Computed values

fluorinated monoclinic HfO2(-111), with 18.3 F per nm², surface F atom (bonded to Hf; 0.5 Å below the adsorbate-free surface's top heavy atom) beside intact adsorbed AsH3, coverage 0.76 per nm²; HSE06 ΔSCF on r2SCAN+rVV10 geometries (remark: its lab check passed, but had no case like this; the surface is metastable, as it has a lower form; a bond of the surface opens); core-level F 1s binding energy (from the vacuum level of the adsorbate-free surface, calibrated to one measured line): 691.17 eV